We ran r²SCAN+rVV10//rev-vdW-DF2 on SiH3N(CH3)2* dissociation into SiH2N(CH3)2* and H* on Si-terminated CoSi2(111) with 9.0 preadsorbed Cl atoms per nm² (simulation cell of 1.12 nm² in the surface plane) (remark: the same calculation in rev-vdW-DF2 missed its lab check on clean surfaces' barriers; the surface itself rearranges; the layer rearranges into a higher form than its reference, and a lower one may exist; may include a further rebuilding of the surface) and found that its activation barrier from the adsorbed reactant is 1.56 eV and its energy of the transition state relative to the gas-phase reactant is 1.14 eV.

When B on Si's site next to B on Si's site in 3C-SiC in F-43m (3C polytype, charge 0, Cs symmetry, local vibrational mode: the highest of 4, mainly a stretch of C-B) is calculated with RPBE at r²SCAN's lattice (remark: may lie within the host's longitudinal optical band), the harmonic wavenumber is 962 cm-1.

We ran RPBE//rev-vdW-DF2 on the elementary step Co(CO)3(NO)* → Co(CO)3* + NO* on CoSi(100) (Co/Si termination) precovered with 5.1 CH3 per nm² (simulation cell of 1.17 nm² in the surface plane) (remark: the surface itself rearranges; the layer rearranges into a higher form than its reference, and a lower one may exist; an adsorbed state may be short-lived; the barrier may be too high, as the path starts above the reactants' lowest state; the saddle has no imaginary mode on a rigid slab; further bonds break past the saddle; the reactant is unbound in this method, so this means little) and found that its activation barrier from the adsorbed reactant is 0.29 eV.

We ran HISS on an O vacancy in amorphous In-W oxide (In:W = 14:1) (remark: a learned potential made the glass; not checked against measurements; single trapped electrons weren't searched, and may be lower in hybrids; some of its traps are shallow in r2SCAN, and may ionise in a larger cell; leaves out sites that trap nothing; at some sites another trap is over 1 eV lower) and found that its standard deviation over sites of the transition level (+2/0) is 0.59 eV, its standard deviation over sites of the transition level (+2/0, after any downhill hop at each charge) is 0.49 eV and its standard deviation over sites of the transition level (+2/0, with both charges kept at one site) is 0.31 eV.